Calculated properties

## PbCd4Te4Se (Imm2, No. 44)
GGA-PBEsol results
computed band gap: 1.20 eV

## SbNO (I212121, No. 24)
GGA-PBEsol results
volume per atom: 20.0 Å3/atom

## Pb2CdSn2S5 (R-3m, No. 166)
PET-OMat-S (machine-learned potential) results
bulk modulus K: 55 GPa

## Al2AsSb (Pmn21), at 6 GPa
r²SCAN results
a-axis lattice constant: 4.071 Å
unit-cell edge length b: 7.062 Å
c: 6.693 Å
mass per unit volume: 4.326 g/cm³
⟨dNN⟩: 2.451 Å
shortest Sb nearest-neighbour distance: 2.568 Å

## GaAl2P3 (I-4m2, No. 119), biaxially strained by -1% in the (001) plane
MS-B86bl results
strain energy per atom: 1.703 meV per atom
average in-plane normal stress (+ tensile, − compressive): -1.286 GPa

## Sr2BaBN3 (P4/mmm, No. 123)
HSE06 results
volume per atom: 19.1 Å3/atom

## ZnCo3Al2 (P4/mmm)
r²SCAN results
phonon-induced electrical resistivity parallel to the basal plane at 300 K: 4.077 μΩ-cm
phonon-limited electrical resistivity ρc at 300 K: 5.600 μΩ-cm
electron-phonon coupling constant λ: 0.066
electronic mean free path at T = 300 K: 35.05 nm

## WRuCoIr (Pmmm)
HSE06 results
computed band gap: 0.00 eV

## ordered In0.5Al0.5GaO3 (Cm, No. 8)
HSE06 results
lowest zone-center optical phonon frequency (negative if imaginary): 105.7 1/cm

## Ti2Ag5Au (Cmmm, No. 65)
r²SCAN results
magnetic moment per atom: 0.27 Bohr magnetons per atom

## Be2SnZn2S5 (Imm2)
GGA-PBEsol results
volume per atom: 18.5 Å3/atom

## Ag2InBS4 (I-4, No. 82)
r²SCAN results
remark: without LO-TO splitting
maximum zone-center phonon frequency (no LO-TO splitting): 596 1/cm

## LiMgBN2 (I-4m2, No. 119)
GGA-PBEsol results
volume per atom: 12.6 Å3/atom

## Hf2AgIn (P4/mmm, No. 123)
PET-OMat-S (machine-learned potential) results
lowest zone-center optical phonon frequency (negative if imaginary): 78.51 1/cm

## HfPdNiGa (F-43m)
LDA results
density of states N(E) averaged over approximately EF ± 0.2 eV: 0.628 states/eV per atom
mean magnitude of the group velocity on the Fermi surface: 4.002 10⁵ m/s

## Hg3Zn3S4Se2 (P3m1, No. 156)
r²SCAN results
remark: doubtful: two programs disagree under PBEsol
c: 20.12 Å